According to B2GP-PLYP-D3(BJ)//ωB97X-D3(BJ), the gas-phase dissociative ionization e⁻ + MnOBr → MnO⁺ + Br + 2 e⁻ (remark: not checked against measurements) has a thermodynamic threshold energy at 0 K of 11.72 eV.
According to optB88-vdW//rev-vdW-DF2, the surface dissociation step CH$_{2}$NH* + * → CHNH* + H* on Al/Sc-terminated Al$_{3}$Sc(111) (remark: the same calculation in rev-vdW-DF2 missed its lab check) has an energy barrier for the surface reaction from the adsorbed initial state of 0.67 eV and a transition-state energy relative to the gas-phase reactant of -1.45 eV.
At the r2SCAN+rVV10 level, Ce-substituted Pca2₁ HfO$_{2}$, 6.25% of cation sites (film orientation (111), biaxial strain +3%, alloy model: one Hf$_{30}$Ce$_{2}$O$_{64}$ SQS, domain state: single, tensor axes: 1 = long axis, 3 = P direction from the fluorite reference) (remark: not checked against measurements) shows a C11 of 230 GPa, a C22 of 366 GPa, a C33 of 364 GPa, a C23 of 103 GPa, a C13 of 49 GPa and a C12 of 74 GPa.
According to HSE06, V_N near the interface of coherently strained Al$_{0.25}$Ga$_{0.75}$N on GaN(0001) (4.1 Å into the Al0.25Ga0.75N from interface 2, the N face, (000-1), of GaN against Al0.25Ga0.75N, at a site bonded to 1 Al + 3 Ga, Fermi level at the VBM of GaN, against N2 molecules) (remark: one site in one model; not checked against measurements) has a ΔH$_{f}$ (q = +3) of 0.70 eV, a ΔH$_{f}$ (q = +2) of 1.16 eV, a ΔH$_{f}$ (q = +1) of 1.53 eV, a ΔH$_{f}$ (q = 0) of 4.62 eV and a ΔH$_{f}$ (q = -1) of 7.88 eV.
At the r2SCAN+rVV10 level, the PCl$_{3}$/RuAl(110) adsorption system with a bare substrate (non-dissociative adsorption, θ = 1.00 nm⁻²) (remark: this method missed its lab check; at best metastable, as a reacted form is lower in r2SCAN+rVV10) shows an adsorbate binding energy E$_{b}$ (more negative = stronger binding) of -2.70 eV.
According to transition-state theory on r2SCAN+rVV10, the reaction N-H* + Hf(NO3)4 → N-Hf(NO3)3* + HNO3 on β-Si$_{3}$N$_{4}$(0001) slab carrying 6.0 OH and 6.0 NH surface groups per nm² (lateral cell area 1.50 nm², under 10 Pa of gas) (remark: this method missed its lab check on sticking probabilities; includes a surface proton's move; other bonds change too; the slab has a lower form; with estimated vibrations) has a log10 of the prefactor of the reaction from the adsorbed state in s⁻¹ at 250 °C of 12.1 and a log10 of the surface reaction rate constant relative to the adsorbed state, k in s⁻¹, T = 250 °C of -10.1.
According to rev-vdW-DF2, CHCO adsorbed on the Ir(111) surface has an adsorbate net charge from Bader charge analysis of -0.32 e, a work function shift on adsorption at 1 adsorbate per 1.03 nm² of 0.18 eV and a wavenumber of the stiffest harmonic adsorbate mode of 2985 cm⁻¹.
According to CCSD(T)//ωB97X-D3(BJ), the CH$_{2}$⁻ + CN fragmentation channel in DEA to gaseous CH$_{2}$CN (parent molecule: cyanomethyl radical) (remark: not checked against measurements) has a thermodynamic threshold energy at 0 K of 5.18 eV.
At the r2SCAN-D4//ωB97X-D3(BJ) level, gaseous Ru(MeCp) (name: (methylcyclopentadienyl)ruthenium) shows a first vertical ionization energy of 5.60 eV.
According to r²SCAN, Cl substituting for Mo at the coincidence interface of tetragonal MoSi2(110) with N-terminated wurtzite AlN(000-1) (1 solute per 0.71 nm², 4:9 surface unit cell match, twist angle 0.1°, AlN strain -2.8% and -3.1%) (remark: not checked against measurements; an idealized interface, with no sites tried inside the AlN) has a solute segregation energy to the energetically preferred site from a substitutional site in bulk MoSi$_{2}$ (negative if bound) of -4.51 eV.
According to r2SCAN+rVV10, oxygen vacancy near the SiO$_{2}$/Si(001) interface (5.9 Å into the amorphous SiO2 from interface 1, total charge 0, reaction: Si-Si + HF → Si-F + H-Si) (remark: one path at one site in one model; not checked against measurements) has an energy of the initial state with respect to the neutral site plus free HF of 0.49 eV, a transition-state energy relative to the isolated neutral site and gas-phase HF of 1.15 eV and an E$_{FS}$ − E(site⁰) − E(HF, gas) of -1.44 eV.
According to binary-encounter-Bethe (BEB) theory on Hartree-Fock orbitals with an ωB97M-V threshold, gaseous AuCl(PMe3) (name: chloro(trimethylphosphine)gold) (remark: not checked against measurements; Hartree-Fock's electronic state may differ from DFT's) has an electron-impact total ionization cross section (TICS) at 10 eV of 0.330 Å², an electron-impact total ionization cross section (TICS) at 12 eV of 1.41 Å², an electron-impact total ionization cross section (TICS) at 15 eV of 3.49 Å², an electron-impact total ionization cross section (TICS) at 20 eV of 7.95 Å², an electron-impact total ionization cross section (TICS) at 30 eV of 14.5 Å² and an electron-impact total ionization cross section (TICS) at 50 eV of 19.9 Å².